Computed values

r²SCAN predicts that the (100) orthorhombic SrCaHgP2 surface in Cmc2_1 (slab thickness = 8.5 Å) has an electron affinity of 2.98 eV.
LDA gives a (10-10)-oriented film of MgCd2S3 (approximately 10 Å thick, {211} in cubic notation, with mercury replacing the outermost cadmium) an electron affinity of 5.24 eV.
HSE06+D3(BJ) predicts that a free-standing 2D crystal of rhombohedral SbAt3 in R-3 (thickness of 3 layers) has an electron affinity of 4.10 eV.
mTASK gives the (11-20) trigonal BaAlSnH surface in P3m1 (slab thickness = 6.9 Å) an electron affinity of 2.76 eV.
LDA predicts that the (11-20) rhombohedral ZnSe surface in R3m (slab thickness = 8.0 Å) has an electron affinity of 3.90 eV. Experimentally, ZnSe (F-43m) has an electron affinity of 4.09 eV (approximate value).
PBEsol gives the (11-20) hexagonal LiBa2CuP2 surface in P-6m2 (slab thickness = 8.6 Å) an electron affinity of 2.11 eV.
PBEsol+D3(BJ) gives a free-standing 2D crystal of triclinic HgHI in P1 (thickness of 2 layers) an electron affinity of 4.24 eV.
HSE12s gives a (11-20)-oriented film of KNaGe2As2 (around 8 Å in thickness) an electron affinity of 2.59 eV.
PBEsol gives the (001) scheelite-type EuMoO4 surface (slab thickness = 5.8 Å) an electron affinity of 3.55 eV.
PBEsol gives the (100) tetragonal KGdTe4 surface in P4/nbm (slab thickness = 6.7 Å) an electron affinity of 4.14 eV.
r²SCAN predicts that the (010) monoclinic Bi3AsS3 surface in P2_1/m (slab thickness = 4.1 Å) has an electron affinity of 4.18 eV.
MS-B86bl predicts that the (010) surface of Ga2PSb in Cm (10.2 Å film) has an electron affinity of 3.97 eV.
optB86b-vdW predicts that a free-standing 2D crystal of rhombohedral Th2S2SeH2 in R-3m (thickness of 3 layers) has an electron affinity of 4.65 eV.
HSE06 predicts that the (10-11) trigonal MgZn2N2 surface in P-3m1 (slab thickness = 5.1 Å) has an electron affinity of 3.04 eV.
r²SCAN gives the (110) orthorhombic In2SeS surface in Pmn2_1 (slab thickness = 7.6 Å) an electron affinity of 4.64 eV.
SCAN predicts that a free-standing 2D crystal of HfZrS2Se2 has an electron affinity of 5.14 eV.